Computed values

At the Boltzmann equation in r2SCAN, with Si's mass set to 178.5 level, Be2 O4 Si1 [R-3] (temperature: 300, mass of: Si, mass: 178.5) shows a coherence fraction κC/(κP + κC) at 300 K from r2SCAN BTE calculations with one element's mass modified of 1.00 %, a Γ_4ph/Γ_total of heat-carrying phonons at 300 K (r2SCAN, BTE, mass of one element changed) of 1.9 %, a Λ50 at 300 K (phonon BTE, r2SCAN, mass of one element changed) of 422.0 nm, a lattice thermal conductivity along the a axis at 300 K from the Boltzmann transport equation in r2SCAN with the atomic mass of one element changed of 40.07 W/(m·K), a κL along b at 300 K (r2SCAN, phonon BTE, modified mass for one element) of 40.07 W/(m·K) and a c-axis lattice thermal conductivity at 300 K from the Boltzmann transport equation in r2SCAN with the atomic mass of one element altered of 53.84 W/(m·K).
At the Boltzmann equation in r2SCAN, with Al's mass set to 9 level, Al2SiO5 [Pnnm] (temperature: 300, grain: 20, mass of: Al, mass: 9.0) shows a coherence fraction κC/(κP + κC) at 300 K from r2SCAN BTE calculations with one element's mass modified of 5.68 %, a Γ_4ph/Γ_total of heat-carrying phonons at 300 K (r2SCAN, BTE, mass of one element changed) of 5.7 %, a Λ50 at 300 K (phonon BTE, r2SCAN, mass of one element changed) of 42.1 nm, a lattice thermal conductivity along the a axis at 300 K from the Boltzmann transport equation in r2SCAN with the atomic mass of one element changed of 8.42 W/(m·K), a κL along b at 300 K (r2SCAN, phonon BTE, modified mass for one element) of 15.55 W/(m·K) and a c-axis lattice thermal conductivity at 300 K from the Boltzmann transport equation in r2SCAN with the atomic mass of one element altered of 16.31 W/(m·K).
According to Boltzmann equation in r2SCAN, with Sn's mass set to 28, O4 Sn1 Zr1 [Cmmm] (temperature: 300, mass of: Sn, mass: 28.0) has a coherence fraction κC/(κP + κC) at 300 K from r2SCAN BTE calculations with one element's mass modified of 0.98 %, a Γ_4ph/Γ_total of heat-carrying phonons at 300 K (r2SCAN, BTE, mass of one element changed) of 4.4 %, a Λ50 at 300 K (phonon BTE, r2SCAN, mass of one element changed) of 47.1 nm, a lattice thermal conductivity along the a axis at 300 K from the Boltzmann transport equation in r2SCAN with the atomic mass of one element changed of 22.81 W/(m·K), a κL along b at 300 K (r2SCAN, phonon BTE, modified mass for one element) of 25.88 W/(m·K) and a c-axis lattice thermal conductivity at 300 K from the Boltzmann transport equation in r2SCAN with the atomic mass of one element altered of 45.76 W/(m·K).
According to Boltzmann equation in r2SCAN+rVV10, with Mg's mass set to 112.4, Cd1 Mg1 Sb4 [F222] (temperature: 300, mass of: Mg, mass: 112.4) has a coherence fraction κC/(κP + κC) at 300 K from r2SCAN BTE calculations with one element's mass modified of 8.70 %, a Γ_4ph/Γ_total of heat-carrying phonons at 300 K (r2SCAN, BTE, mass of one element changed) of 12.9 %, a Λ50 at 300 K (phonon BTE, r2SCAN, mass of one element changed) of 60.8 nm, a lattice thermal conductivity along the a axis at 300 K from the Boltzmann transport equation in r2SCAN with the atomic mass of one element changed of 1.29 W/(m·K), a κL along b at 300 K (r2SCAN, phonon BTE, modified mass for one element) of 1.30 W/(m·K) and a c-axis lattice thermal conductivity at 300 K from the Boltzmann transport equation in r2SCAN with the atomic mass of one element altered of 2.21 W/(m·K).
According to Boltzmann equation in r2SCAN, with Ge's mass set to 118.7, Ge1 Hf1 O4 [Cmmm] (temperature: 300, mass of: Ge, mass: 118.7) has a coherence fraction κC/(κP + κC) at 300 K from r2SCAN BTE calculations with one element's mass modified of 1.34 %, a Γ_4ph/Γ_total of heat-carrying phonons at 300 K (r2SCAN, BTE, mass of one element changed) of 4.5 %, a Λ50 at 300 K (phonon BTE, r2SCAN, mass of one element changed) of 44.6 nm, a lattice thermal conductivity along the a axis at 300 K from the Boltzmann transport equation in r2SCAN with the atomic mass of one element changed of 15.55 W/(m·K), a κL along b at 300 K (r2SCAN, phonon BTE, modified mass for one element) of 20.24 W/(m·K) and a c-axis lattice thermal conductivity at 300 K from the Boltzmann transport equation in r2SCAN with the atomic mass of one element altered of 23.01 W/(m·K).
At the Boltzmann equation in r2SCAN, with V's mass set to 181 level, sulvanite-type Cu3VTe4 [P-43m] (temperature: 300, mass of: V, mass: 181.0) shows a coherence fraction κC/(κP + κC) at 300 K from r2SCAN BTE calculations with one element's mass modified of 0.81 %, a Γ_4ph/Γ_total of heat-carrying phonons at 300 K (r2SCAN, BTE, mass of one element changed) of 8.9 %, a Λ50 at 300 K (phonon BTE, r2SCAN, mass of one element changed) of 109.6 nm, a lattice thermal conductivity along the a axis at 300 K from the Boltzmann transport equation in r2SCAN with the atomic mass of one element changed of 5.82 W/(m·K), a κL along b at 300 K (r2SCAN, phonon BTE, modified mass for one element) of 5.82 W/(m·K) and a c-axis lattice thermal conductivity at 300 K from the Boltzmann transport equation in r2SCAN with the atomic mass of one element altered of 5.82 W/(m·K).
At the Boltzmann equation in r2SCAN, with Zn's mass set to 28.1 level, orthorhombic ZnSiN2 (temperature: 300, grain: 20, mass of: Zn, mass: 28.1) shows a coherence fraction κC/(κP + κC) at 300 K from r2SCAN BTE calculations with one element's mass modified of 0.41 %, a Γ_4ph/Γ_total of heat-carrying phonons at 300 K (r2SCAN, BTE, mass of one element changed) of 2.6 %, a Λ50 at 300 K (phonon BTE, r2SCAN, mass of one element changed) of 410.1 nm, a lattice thermal conductivity along the a axis at 300 K from the Boltzmann transport equation in r2SCAN with the atomic mass of one element changed of 68.17 W/(m·K), a κL along b at 300 K (r2SCAN, phonon BTE, modified mass for one element) of 72.48 W/(m·K) and a c-axis lattice thermal conductivity at 300 K from the Boltzmann transport equation in r2SCAN with the atomic mass of one element altered of 79.38 W/(m·K).
At the Boltzmann equation in r2SCAN, with Hg's mass set to 63.5 level, Be1 Hg1 Se2 [I-42d] (temperature: 300, mass of: Hg, mass: 63.5) shows a coherence fraction κC/(κP + κC) at 300 K from r2SCAN BTE calculations with one element's mass modified of 5.57 %, a Γ_4ph/Γ_total of heat-carrying phonons at 300 K (r2SCAN, BTE, mass of one element changed) of 21.2 %, a Λ50 at 300 K (phonon BTE, r2SCAN, mass of one element changed) of 72.1 nm, a lattice thermal conductivity along the a axis at 300 K from the Boltzmann transport equation in r2SCAN with the atomic mass of one element changed of 3.09 W/(m·K), a κL along b at 300 K (r2SCAN, phonon BTE, modified mass for one element) of 3.09 W/(m·K) and a c-axis lattice thermal conductivity at 300 K from the Boltzmann transport equation in r2SCAN with the atomic mass of one element altered of 2.66 W/(m·K).
According to Boltzmann equation in r2SCAN, with Be's mass set to 65.4, Be1 S2 Zn1 [I-42d] (temperature: 300, grain: 20, mass of: Be, mass: 65.4) has a coherence fraction κC/(κP + κC) at 300 K from r2SCAN BTE calculations with one element's mass modified of 0.72 %, a Γ_4ph/Γ_total of heat-carrying phonons at 300 K (r2SCAN, BTE, mass of one element changed) of 10.0 %, a Λ50 at 300 K (phonon BTE, r2SCAN, mass of one element changed) of 267.8 nm, a lattice thermal conductivity along the a axis at 300 K from the Boltzmann transport equation in r2SCAN with the atomic mass of one element changed of 29.91 W/(m·K), a κL along b at 300 K (r2SCAN, phonon BTE, modified mass for one element) of 29.91 W/(m·K) and a c-axis lattice thermal conductivity at 300 K from the Boltzmann transport equation in r2SCAN with the atomic mass of one element altered of 28.78 W/(m·K).
According to Boltzmann equation in r2SCAN, with Hg's mass set to 65.4, Hg1 Se2 Zn1 [Pna2_1] (temperature: 300, mass of: Hg, mass: 65.4) has a coherence fraction κC/(κP + κC) at 300 K from r2SCAN BTE calculations with one element's mass modified of 11.00 %, a Γ_4ph/Γ_total of heat-carrying phonons at 300 K (r2SCAN, BTE, mass of one element changed) of 28.0 %, a Λ50 at 300 K (phonon BTE, r2SCAN, mass of one element changed) of 23.4 nm, a lattice thermal conductivity along the a axis at 300 K from the Boltzmann transport equation in r2SCAN with the atomic mass of one element changed of 1.53 W/(m·K), a κL along b at 300 K (r2SCAN, phonon BTE, modified mass for one element) of 1.73 W/(m·K) and a c-axis lattice thermal conductivity at 300 K from the Boltzmann transport equation in r2SCAN with the atomic mass of one element altered of 1.70 W/(m·K).
At the Boltzmann equation in r2SCAN, with Mg's mass set to 65.4 level, MgZn2O3 [Cmc21] (temperature: 300, mass of: Mg, mass: 65.4) shows a coherence fraction κC/(κP + κC) at 300 K from r2SCAN BTE calculations with one element's mass modified of 0.85 %, a Γ_4ph/Γ_total of heat-carrying phonons at 300 K (r2SCAN, BTE, mass of one element changed) of 9.6 %, a Λ50 at 300 K (phonon BTE, r2SCAN, mass of one element changed) of 125.1 nm, a lattice thermal conductivity along the a axis at 300 K from the Boltzmann transport equation in r2SCAN with the atomic mass of one element changed of 40.87 W/(m·K), a κL along b at 300 K (r2SCAN, phonon BTE, modified mass for one element) of 40.25 W/(m·K) and a c-axis lattice thermal conductivity at 300 K from the Boltzmann transport equation in r2SCAN with the atomic mass of one element altered of 49.62 W/(m·K).
According to Boltzmann equation in r2SCAN+rVV10, with S's mass set to 79, Re1 S1 Se1 [P-1] (temperature: 300, mass of: S, mass: 79.0) has a coherence fraction κC/(κP + κC) at 300 K from r2SCAN BTE calculations with one element's mass modified of 0.00 %, a Γ_4ph/Γ_total of heat-carrying phonons at 300 K (r2SCAN, BTE, mass of one element changed) of 2.0 %, a Λ50 at 300 K (phonon BTE, r2SCAN, mass of one element changed) of 132.8 nm, a lattice thermal conductivity along the a axis at 300 K from the Boltzmann transport equation in r2SCAN with the atomic mass of one element changed of 38.31 W/(m·K), a κL along b at 300 K (r2SCAN, phonon BTE, modified mass for one element) of 32.39 W/(m·K) and a c-axis lattice thermal conductivity at 300 K from the Boltzmann transport equation in r2SCAN with the atomic mass of one element altered of 4.98 W/(m·K).
At the Boltzmann equation in r2SCAN, with Bi's mass set to 72.6 level, Bi2 O5 Sr2 [Pnma] (temperature: 300, mass of: Bi, mass: 72.6) shows a coherence fraction κC/(κP + κC) at 300 K from r2SCAN BTE calculations with one element's mass modified of 10.00 %, a Γ_4ph/Γ_total of heat-carrying phonons at 300 K (r2SCAN, BTE, mass of one element changed) of 6.0 %, a Λ50 at 300 K (phonon BTE, r2SCAN, mass of one element changed) of 37.7 nm, a lattice thermal conductivity along the a axis at 300 K from the Boltzmann transport equation in r2SCAN with the atomic mass of one element changed of 4.20 W/(m·K), a κL along b at 300 K (r2SCAN, phonon BTE, modified mass for one element) of 1.85 W/(m·K) and a c-axis lattice thermal conductivity at 300 K from the Boltzmann transport equation in r2SCAN with the atomic mass of one element altered of 3.64 W/(m·K).
According to Boltzmann equation in r2SCAN, with Te's mass set to 72.6, TeO3 [R-3c] (temperature: 300, grain: 20, mass of: Te, mass: 72.6) has a coherence fraction κC/(κP + κC) at 300 K from r2SCAN BTE calculations with one element's mass modified of 0.75 %, a Γ_4ph/Γ_total of heat-carrying phonons at 300 K (r2SCAN, BTE, mass of one element changed) of 2.4 %, a Λ50 at 300 K (phonon BTE, r2SCAN, mass of one element changed) of 95.6 nm, a lattice thermal conductivity along the a axis at 300 K from the Boltzmann transport equation in r2SCAN with the atomic mass of one element changed of 49.17 W/(m·K), a κL along b at 300 K (r2SCAN, phonon BTE, modified mass for one element) of 49.17 W/(m·K) and a c-axis lattice thermal conductivity at 300 K from the Boltzmann transport equation in r2SCAN with the atomic mass of one element altered of 76.83 W/(m·K).
At the Boltzmann equation in r2SCAN+rVV10, with W's mass set to 96 level, WMoS4 [P-6m2] (temperature: 300, mass of: W, mass: 96.0) shows a coherence fraction κC/(κP + κC) at 300 K from r2SCAN BTE calculations with one element's mass modified of 0.08 %, a Γ_4ph/Γ_total of heat-carrying phonons at 300 K (r2SCAN, BTE, mass of one element changed) of 1.8 %, a Λ50 at 300 K (phonon BTE, r2SCAN, mass of one element changed) of 185.7 nm, a lattice thermal conductivity along the a axis at 300 K from the Boltzmann transport equation in r2SCAN with the atomic mass of one element changed of 117.59 W/(m·K), a κL along b at 300 K (r2SCAN, phonon BTE, modified mass for one element) of 117.59 W/(m·K) and a c-axis lattice thermal conductivity at 300 K from the Boltzmann transport equation in r2SCAN with the atomic mass of one element altered of 3.45 W/(m·K).
According to Boltzmann equation in r2SCAN, with Ga's mass set to 27, Ga2 Ge1 N4 Zn1 [Pmn2_1] (temperature: 300, mass of: Ga, mass: 27.0) has a coherence fraction κC/(κP + κC) at 300 K from r2SCAN BTE calculations with one element's mass modified of 0.24 %, a Γ_4ph/Γ_total of heat-carrying phonons at 300 K (r2SCAN, BTE, mass of one element changed) of 2.8 %, a Λ50 at 300 K (phonon BTE, r2SCAN, mass of one element changed) of 693.0 nm, a lattice thermal conductivity along the a axis at 300 K from the Boltzmann transport equation in r2SCAN with the atomic mass of one element changed of 72.76 W/(m·K), a κL along b at 300 K (r2SCAN, phonon BTE, modified mass for one element) of 63.25 W/(m·K) and a c-axis lattice thermal conductivity at 300 K from the Boltzmann transport equation in r2SCAN with the atomic mass of one element altered of 75.79 W/(m·K).
At the Boltzmann equation in r2SCAN, with O's mass set to 4 level, cubic BaSnO3 (temperature: 300, grain: 20, mass of: O, mass: 4.0) shows a coherence fraction κC/(κP + κC) at 300 K from r2SCAN BTE calculations with one element's mass modified of 2.81 %, a Γ_4ph/Γ_total of heat-carrying phonons at 300 K (r2SCAN, BTE, mass of one element changed) of 8.5 %, a Λ50 at 300 K (phonon BTE, r2SCAN, mass of one element changed) of 23.9 nm, a lattice thermal conductivity along the a axis at 300 K from the Boltzmann transport equation in r2SCAN with the atomic mass of one element changed of 14.60 W/(m·K), a κL along b at 300 K (r2SCAN, phonon BTE, modified mass for one element) of 14.60 W/(m·K) and a c-axis lattice thermal conductivity at 300 K from the Boltzmann transport equation in r2SCAN with the atomic mass of one element altered of 14.60 W/(m·K).
At the Boltzmann equation in r2SCAN, with Y's mass set to 45 level, Y4Zr3O12 [P-1] (temperature: 300, mass of: Y, mass: 45.0) shows a coherence fraction κC/(κP + κC) at 300 K from r2SCAN BTE calculations with one element's mass modified of 9.38 %, a Γ_4ph/Γ_total of heat-carrying phonons at 300 K (r2SCAN, BTE, mass of one element changed) of 4.0 %, a Λ50 at 300 K (phonon BTE, r2SCAN, mass of one element changed) of 49.0 nm, a lattice thermal conductivity along the a axis at 300 K from the Boltzmann transport equation in r2SCAN with the atomic mass of one element changed of 5.98 W/(m·K), a κL along b at 300 K (r2SCAN, phonon BTE, modified mass for one element) of 7.35 W/(m·K) and a c-axis lattice thermal conductivity at 300 K from the Boltzmann transport equation in r2SCAN with the atomic mass of one element altered of 5.41 W/(m·K).
According to Boltzmann equation in r2SCAN, with S's mass set to 227, Ac2 S3 [R-3c] (temperature: 300, mass of: S, mass: 227.0) has a coherence fraction κC/(κP + κC) at 300 K from r2SCAN BTE calculations with one element's mass modified of 6.43 %, a Γ_4ph/Γ_total of heat-carrying phonons at 300 K (r2SCAN, BTE, mass of one element changed) of 7.1 %, a Λ50 at 300 K (phonon BTE, r2SCAN, mass of one element changed) of 31.7 nm, a lattice thermal conductivity along the a axis at 300 K from the Boltzmann transport equation in r2SCAN with the atomic mass of one element changed of 1.78 W/(m·K), a κL along b at 300 K (r2SCAN, phonon BTE, modified mass for one element) of 1.78 W/(m·K) and a c-axis lattice thermal conductivity at 300 K from the Boltzmann transport equation in r2SCAN with the atomic mass of one element altered of 1.94 W/(m·K).
At the Boltzmann equation in r2SCAN, with Ge's mass set to 118.7 level, Ge1 O2 [Pbca] (temperature: 300, mass of: Ge, mass: 118.7) shows a coherence fraction κC/(κP + κC) at 300 K from r2SCAN BTE calculations with one element's mass modified of 2.29 %, a Γ_4ph/Γ_total of heat-carrying phonons at 300 K (r2SCAN, BTE, mass of one element changed) of 2.1 %, a Λ50 at 300 K (phonon BTE, r2SCAN, mass of one element changed) of 76.2 nm, a lattice thermal conductivity along the a axis at 300 K from the Boltzmann transport equation in r2SCAN with the atomic mass of one element changed of 19.70 W/(m·K), a κL along b at 300 K (r2SCAN, phonon BTE, modified mass for one element) of 20.13 W/(m·K) and a c-axis lattice thermal conductivity at 300 K from the Boltzmann transport equation in r2SCAN with the atomic mass of one element altered of 20.18 W/(m·K).
According to Boltzmann equation in r2SCAN, with Si's mass set to 72.6, zinc-blende GeSi [F-43m] (temperature: 300, mass of: Si, mass: 72.6) has a coherence fraction κC/(κP + κC) at 300 K from r2SCAN BTE calculations with one element's mass modified of 0.48 %, a Γ_4ph/Γ_total of heat-carrying phonons at 300 K (r2SCAN, BTE, mass of one element changed) of 7.5 %, a Λ50 at 300 K (phonon BTE, r2SCAN, mass of one element changed) of 303.8 nm, a lattice thermal conductivity along the a axis at 300 K from the Boltzmann transport equation in r2SCAN with the atomic mass of one element changed of 79.43 W/(m·K), a κL along b at 300 K (r2SCAN, phonon BTE, modified mass for one element) of 79.43 W/(m·K) and a c-axis lattice thermal conductivity at 300 K from the Boltzmann transport equation in r2SCAN with the atomic mass of one element altered of 79.43 W/(m·K).
According to Boltzmann equation in r2SCAN, with Y's mass set to 110, B4 W1 Y1 [Pbam] (temperature: 300, mass of: Y, mass: 110.0) has a coherence fraction κC/(κP + κC) at 300 K from r2SCAN BTE calculations with one element's mass modified of 0.56 %, a Γ_4ph/Γ_total of heat-carrying phonons at 300 K (r2SCAN, BTE, mass of one element changed) of 2.4 %, a Λ50 at 300 K (phonon BTE, r2SCAN, mass of one element changed) of 253.8 nm, a lattice thermal conductivity along the a axis at 300 K from the Boltzmann transport equation in r2SCAN with the atomic mass of one element changed of 40.56 W/(m·K), a κL along b at 300 K (r2SCAN, phonon BTE, modified mass for one element) of 34.87 W/(m·K) and a c-axis lattice thermal conductivity at 300 K from the Boltzmann transport equation in r2SCAN with the atomic mass of one element altered of 56.83 W/(m·K).
According to Boltzmann equation in r2SCAN, with Ba's mass set to 24, Ba1 O12 W6 [R-3] (temperature: 300, grain: 50, mass of: Ba, mass: 24.0) has a coherence fraction κC/(κP + κC) at 300 K from r2SCAN BTE calculations with one element's mass modified of 3.44 %, a Γ_4ph/Γ_total of heat-carrying phonons at 300 K (r2SCAN, BTE, mass of one element changed) of 3.3 %, a Λ50 at 300 K (phonon BTE, r2SCAN, mass of one element changed) of 85.8 nm, a lattice thermal conductivity along the a axis at 300 K from the Boltzmann transport equation in r2SCAN with the atomic mass of one element changed of 5.11 W/(m·K), a κL along b at 300 K (r2SCAN, phonon BTE, modified mass for one element) of 5.11 W/(m·K) and a c-axis lattice thermal conductivity at 300 K from the Boltzmann transport equation in r2SCAN with the atomic mass of one element altered of 7.88 W/(m·K).
According to Boltzmann equation in r2SCAN, with As's mass set to 209, As2 Ba1 Hg2 [I4_1/amd] (temperature: 300, mass of: As, mass: 209.0) has a coherence fraction κC/(κP + κC) at 300 K from r2SCAN BTE calculations with one element's mass modified of 8.14 %, a Γ_4ph/Γ_total of heat-carrying phonons at 300 K (r2SCAN, BTE, mass of one element changed) of 16.2 %, a Λ50 at 300 K (phonon BTE, r2SCAN, mass of one element changed) of 14.9 nm, a lattice thermal conductivity along the a axis at 300 K from the Boltzmann transport equation in r2SCAN with the atomic mass of one element changed of 1.84 W/(m·K), a κL along b at 300 K (r2SCAN, phonon BTE, modified mass for one element) of 1.84 W/(m·K) and a c-axis lattice thermal conductivity at 300 K from the Boltzmann transport equation in r2SCAN with the atomic mass of one element altered of 0.82 W/(m·K).